DFT results

Task: estimate the r2SCAN result for K incorporated on the La sublattice in orthorhombic lanthanum cuprate (Cmce) (1 out of 8).
Answer: ΔE<sub>sub</sub> 5.52 eV

Q: What does PBEsol give for Te incorporated on the Sb sublattice in orthorhombic InGaAsSb (P222<sub>1</sub>) (1 out of 8)?
A: The ΔE<sub>sub</sub> is -0.04 eV.